r2SCAN predicts that armstrongite (CaZrSi6O15·2H2O) has a mean Bader charge (Ca) of 1.67 e, a mean Bader charge (Zr) of 2.81 e, a mean Bader charge (H) of 0.63 e, a mean Bader charge (Si) of 3.35 e and a mean Bader charge (O) of -1.59 e. r2SCAN gives Sr3La2N4 in C2/m, #12 a mean Bader charge (Sr) of 1.40 e, a mean Bader charge (La) of 1.59 e and a mean Bader charge (N) of -1.85 e. r2SCAN gives Mg3PdIn3Ge2 in P-62m, #189 a mean Bader charge (Mg) of 1.58 e, a mean Bader charge (Pd) of -1.62 e, a mean Bader charge (In) of 0.05 e and a mean Bader charge (Ge) of -1.63 e. r2SCAN gives CuAuSe4 in P21/m, #11 a mean Bader charge (Cu) of 0.43 e, a mean Bader charge (Au) of 0.16 e and a mean Bader charge (Se) of -0.15 e. r2SCAN gives Gd3WO6Cl3 in P63/m, #176 a mean Bader charge (Gd) of 2.21 e, a mean Bader charge (W) of 3.08 e, a mean Bader charge (O) of -1.25 e and a mean Bader charge (Cl) of -0.74 e. r2SCAN predicts that CoS in P63/m, #176 has a mean Bader charge (Co) of 0.70 e and a mean Bader charge (S) of -0.70 e. r2SCAN+rVV10 predicts that Ni2PtSe6 in C2/m, #12 has a mean Bader charge (Ni) of 0.49 e, a mean Bader charge (Pt) of 0.15 e and a mean Bader charge (Se) of -0.19 e. r2SCAN gives Nb4V2Ge3C3 in C2/c, #15 a mean Bader charge (Nb) of 1.40 e, a mean Bader charge (V) of 1.26 e, a mean Bader charge (Ge) of -0.87 e and a mean Bader charge (C) of -1.84 e. r2SCAN gives Ti4CoPd3 in P4/mmm, #123 a mean Bader charge (Ti) of 1.28 e, a mean Bader charge (Co) of -1.35 e and a mean Bader charge (Pd) of -1.25 e. r2SCAN+rVV10 gives CsLiPaS3 in Cmcm a mean Bader charge (Cs) of 0.82 e, a mean Bader charge (Li) of 0.87 e, a mean Bader charge (Pa) of 2.23 e and a mean Bader charge (S) of -1.30 e. r2SCAN predicts that NiPt9Cu2 in P4/mmm, #123 has a mean Bader charge (Ni) of 0.57 e, a mean Bader charge (Pt) of -0.17 e and a mean Bader charge (Cu) of 0.50 e. r2SCAN gives Cu4Au in Immm a mean Bader charge (Cu) of 0.11 e and a mean Bader charge (Au) of -0.43 e. r2SCAN+rVV10 gives PuBi in Fm-3m a mean Bader charge (Pu) of 1.41 e and a mean Bader charge (Bi) of -1.41 e. r2SCAN predicts that LuVO4 in P4/nbm, #125 has a mean Bader charge (Lu) of 2.29 e, a mean Bader charge (V) of 2.32 e and a mean Bader charge (O) of -1.15 e. r2SCAN+rVV10 gives C28H26N4O6 in P-1, #2 a mean Bader charge (C) of 0.25 e, a mean Bader charge (H) of 0.22 e, a mean Bader charge (O) of -1.27 e and a mean Bader charge (N) of -1.27 e. r2SCAN+rVV10 predicts that AgAsS3 in Pnma, #62 has a mean Bader charge (Ag) of 0.43 e, a mean Bader charge (As) of 0.82 e and a mean Bader charge (S) of -0.42 e. r2SCAN+rVV10 predicts that Ca6NiAs2 in P-62m, #189 has a mean Bader charge (Ca) of 1.25 e, a mean Bader charge (Ni) of -3.10 e and a mean Bader charge (As) of -2.20 e. r2SCAN predicts that YbZn2(PO4)2 in P-1 has a mean Bader charge (Yb) of 1.80 e, a mean Bader charge (Zn) of 1.38 e, a mean Bader charge (P) of 3.86 e and a mean Bader charge (O) of -1.53 e. r2SCAN+rVV10 gives Y3SnSe2 in Immm, #71 a mean Bader charge (Y) of 1.71 e, a mean Bader charge (Sn) of -2.01 e and a mean Bader charge (Se) of -1.57 e. r2SCAN gives Zr3Pd in Cmcm, #63 a mean Bader charge (Zr) of 0.64 e and a mean Bader charge (Pd) of -1.93 e. r2SCAN predicts that SrPd2Al8 in C2/m has a mean Bader charge (Sr) of 1.28 e, a mean Bader charge (Pd) of -3.24 e and a mean Bader charge (Al) of 0.65 e. r2SCAN+rVV10 predicts that CsNaMnS3 in Cmcm, #63 has a mean Bader charge (Cs) of 0.80 e, a mean Bader charge (Na) of 0.85 e, a mean Bader charge (Mn) of 1.30 e and a mean Bader charge (S) of -0.98 e. r2SCAN gives Zr4Co3In16 in P4/mmm, #123 a mean Bader charge (Zr) of 1.21 e, a mean Bader charge (Co) of -0.49 e and a mean Bader charge (In) of -0.21 e. r2SCAN+rVV10 predicts that CsRbPdS2 in Imm2, #44 has a mean Bader charge (Cs) of 0.75 e, a mean Bader charge (Rb) of 0.80 e, a mean Bader charge (Pd) of 0.22 e and a mean Bader charge (S) of -0.89 e.